First-principles data

With hybrid DFT (HSE06), we obtain for GaTiTaO<sub>6</sub> in P4<sub>2</sub>nm, #102 an enthalpy of formation of -2.73 eV per atom.
Calculations on Y<sub>6</sub>ZrN<sub>7</sub> in R-3, #148 with DFT (r2SCAN) yield an enthalpy of formation of -1.98 eV per atom.
With DFT (r2SCAN), we obtain for CdZnSi2As4 in I-4 an enthalpy of formation of -0.23 eV per atom.
With hybrid DFT (HSE06), we obtain for Pb<sub>2</sub>HfO<sub>6</sub> in Pnnm, #58 an enthalpy of formation of -1.69 eV per atom.
With hybrid DFT (HSE06), we obtain for Hg<sub>2</sub>Ga<sub>4</sub>GeSiP<sub>8</sub> in P-42m, #111 an enthalpy of formation of -0.30 eV per atom.
Calculations on LiAlSi3 in Pnma with DFT (r2SCAN) yield an enthalpy of formation of -0.04 eV per atom.
Calculations on ordered Zr<sub>0.5</sub>Ti<sub>0.5</sub>Te<sub>3</sub> in Pm, #6 with r²SCAN+rVV10 yield an enthalpy of formation of -0.70 eV per atom.
With r²SCAN+rVV10, we obtain for U<sub>8</sub>VMo<sub>2</sub>Tc in P6mm, #183 an enthalpy of formation of -0.03 eV per atom.
Calculations on ThRu<sub>2</sub>P<sub>2</sub> in Pnma, #62 with DFT (r2SCAN) yield an enthalpy of formation of -1.14 eV per atom.
With r²SCAN+rVV10, we obtain for InSbTe2 in R-3m an enthalpy of formation of -0.20 eV per atom.
Calculations on ReB2-type RuB2 in P63/mmc with HSE06+D3 yield an enthalpy of formation of -0.36 eV per atom.
Calculations on Ti4V4Fe15Si9 in F-43m with DFT (r2SCAN) yield an enthalpy of formation of -0.38 eV per atom.
With DFT (r2SCAN), we obtain for Cd<sub>2</sub>Si<sub>3</sub>Se<sub>7</sub>S in Cm, #8 an enthalpy of formation of -0.60 eV per atom.
With r²SCAN+rVV10, we obtain for KSbS<sub>2</sub> in C2/c, #15 an enthalpy of formation of -0.81 eV per atom.
With DFT (r2SCAN), we obtain for Y5As3 in P63/mcm an enthalpy of formation of -1.26 eV per atom.
Calculations on TiPdPb in Pnma, #62 with DFT (PBEsol) yield an enthalpy of formation of -0.30 eV per atom.
Calculations on Hf<sub>2</sub>Zr<sub>3</sub>Ir<sub>3</sub> in P6<sub>3</sub>/mcm, #193 with DFT (PBEsol) yield an enthalpy of formation of -0.75 eV per atom.
Calculations on Ag<sub>2</sub>ZnSiSe<sub>4</sub> in I-4, #82 with DFT (r2SCAN) yield an enthalpy of formation of -0.47 eV per atom.
Calculations on CrKr2F10 in R-3m with r²SCAN+rVV10 yield an enthalpy of formation of -1.22 eV per atom.
Calculations on ZnBeSiTe4 in I-4 with hybrid DFT (HSE06) yield an enthalpy of formation of -0.34 eV per atom.
With DFT (r2SCAN), we obtain for Li<sub>2</sub>IrSi<sub>3</sub> in P6<sub>3</sub>/mmc, #194 an enthalpy of formation of -0.51 eV per atom.
Calculations on NaAsTe<sub>2</sub> in I4<sub>1</sub>md, #109 with DFT (r2SCAN) yield an enthalpy of formation of -0.39 eV per atom.
Calculations on K3SmI6 in P21/c with r²SCAN+rVV10 yield an enthalpy of formation of -1.67 eV per atom.
Calculations on Rb<sub>2</sub>Ba<sub>2</sub>Mg<sub>7</sub>Ga<sub>4</sub>F<sub>24</sub> in Fd-3m, #227 with DFT (r2SCAN) yield an enthalpy of formation of -3.35 eV per atom.